Calculated properties

polar orthorhombic (Pca21) HfO2 with Y on 6.25% of the cation sites and Nb on 6.25% of the cation sites, (001) film at 0% biaxial strain, one quasi-random Hf28Y2Nb2O64 cell, uniform polarization reversal with oxygen crossing the cation planes, through Pbcm by DFT-r2SCAN (remark: not checked against measurements) → barrier height for polarization switching 172.1 meV per formula unit, energy of the polarization-reversed state with respect to the starting state, for a fixed dopant arrangement 1.1 meV per formula unit, switched charge density along c divided by two (Ps) 69.4 μC/cm2
Ca-substituted polar orthorhombic HfO2 with Ca on 6.25% of cation sites and 3.12% of the O sites vacant to compensate it, (001) film, -2% biaxial strain, Hf30Ca2O62 SQS cell, homogeneous polarization switching via Pbcm with O crossing the cation planes by r²SCAN+rVV10 (remark: not checked against measurements) → barrier height for polarization switching 133.6 meV per formula unit, energy of the polarization-reversed state with respect to the starting state, for a fixed dopant arrangement 0.0 meV per formula unit, switched charge density along c divided by two (Ps) 64.1 μC/cm2
wz-Zn0.67Mg0.33O with 4.17% of the O sites vacant and no compensating defects, cell relaxed to zero stress, single Zn32Mg16O46 SQS, lowest-energy polarization inversion path found with no imposed uniformity, 48 f.u. by HSE06 on r²SCAN+rVV10 geometries (remark: not checked against measurements; the saddle is unconfirmed) → barrier height for polarization switching 75.5 meV per formula unit
wurtzite AlN with Ca on 16.7% of the cation sites and Zr on 16.7% of the cation sites, (0001) film at +1% biaxial strain, one quasi-random Al32Ca8Zr8N48 cell, lowest unconstrained path found for polarization reversal in 48 formula units by DFT-r2SCAN (remark: not checked against measurements) → barrier height for polarization switching 40.2 meV per formula unit
cation–anion codoped Pca2₁ Hf0.5Zr0.5O2 (Al on 6.25% of cation sites, H on 3.12% of anion sites), stress-free, single Hf15Zr15Al2O62H2 special quasirandom structure, collective polarization reversal through the nonpolar tetragonal intermediate by DFT-PBEsol (remark: not checked against measurements) → barrier height for polarization switching 49.9 meV per formula unit, energy of the polarization-reversed state with respect to the starting state, for a fixed dopant arrangement 32.2 meV per formula unit, switched charge density along c divided by two (Ps) 46.8 μC/cm2
Ti,C-codoped wurtzite AlN with 2.08% of the cation sites occupied by Ti and 2.08% of the anion sites by C, zero external stress, single Al47TiCN47 SQS cell, concerted ferroelectric switching via layered hexagonal geometry by DFT (LDA) (remark: not checked against measurements) → barrier height for polarization switching 182.0 meV per formula unit, energy of the polarization-reversed state with respect to the starting state, for a fixed dopant arrangement 7.6 meV per formula unit, switched charge density along c divided by two (Ps) 135.0 μC/cm2
polar orthorhombic (Pca21) HfO2 with Y on 6.25% of the cation sites and Ta on 6.25% of the cation sites, (001) film at -2% biaxial strain, one quasi-random Hf28Y2Ta2O64 cell, uniform polarization reversal with the polar and spacer layers swapping roles by DFT-r2SCAN (remark: not checked against measurements) → barrier height for polarization switching 75.7 meV per formula unit, energy of the polarization-reversed state with respect to the starting state, for a fixed dopant arrangement -1.9 meV per formula unit, switched charge density along c divided by two (Ps) 58.1 μC/cm2
wurtzite AlN doped with 33.3% Y on the cation sites, (0001) film under 0% biaxial strain, one quasirandom Al32Y16N48 supercell, lowest of the unconstrained polarization-reversal paths found, 48 f.u. reversed by HSE06 on r²SCAN+rVV10 geometries (remark: not checked against measurements) → barrier height for polarization switching 22.8 meV per formula unit
wurtzite Al0.67Sc0.33N with Zn on 4.17% of the cation sites and O on 4.17% of the anion sites, stress-free, one quasi-random Al30Sc16Zn2N46O2 cell, uniform polarization reversal through the layered hexagonal structure by DFT-PBEsol (remark: not checked against measurements) → barrier height for polarization switching 59.9 meV per formula unit, energy of the polarization-reversed state with respect to the starting state, for a fixed dopant arrangement 7.8 meV per formula unit
Sc-substituted polar orthorhombic ZrO2 with Sc on 12.5% of cation sites and 3.12% of the O sites vacant to compensate it, (001)-oriented film at -2% epitaxial strain, biaxial, one Zr28Sc4O62 special quasirandom structure, uniform switching through the t-phase by HSE06 on r²SCAN+rVV10 geometries (remark: not checked against measurements; the polar phase is strongly distorted; the path passes a structure below both polar states) → barrier height for polarization switching 8.7 meV per formula unit
wurtzite-structure AlN containing 8.33 at.% strontium and 8.33 at.% tin relative to total cations, zero external stress, single Al40Sr4Sn4N48 SQS cell, concerted ferroelectric switching via layered hexagonal geometry by DFT-r2SCAN (remark: not checked against measurements) → barrier height for polarization switching 317.3 meV per formula unit, energy of the polarization-reversed state with respect to the starting state, for a fixed dopant arrangement 12.1 meV per formula unit, switched charge density along c divided by two (Ps) 126.3 μC/cm2
In-substituted polar orthorhombic ZrO2 with In on 6.25% of cation sites and 1.56% of the O sites vacant to compensate it, (111) film with εxx = εyy = -2% in the film plane, one Zr30In2O63 SQS supercell, homogeneous reversal, former spacer layers carrying the polarization afterwards and former polar layers acting as spacers by r²SCAN+rVV10 (remark: not checked against measurements) → barrier height for polarization switching 27.7 meV per formula unit, energy of the polarization-reversed state with respect to the starting state, for a fixed dopant arrangement 13.9 meV per formula unit, switched charge density along c divided by two (Ps) 52.5 μC/cm2, spontaneous polarization Ps perpendicular to the film plane 31.3 μC/cm2